gaseous SbCl3(OMe2)⁺, doublet, cation of: trichloro(dimethyl ether)antimony by ωB97X-D3(BJ) => center-to-ligand d_min(Sb–Cl) 2.264 Å, max. central atom-ligand distance d(Sb-Cl) 2.311 Å, d(Sb–O) 2.275 Å, min ∠Cl-Sb-Cl 103 deg, θ_max(Cl–Sb–Cl) 104 deg, smallest chlorine–antimony–oxygen angle 92 deg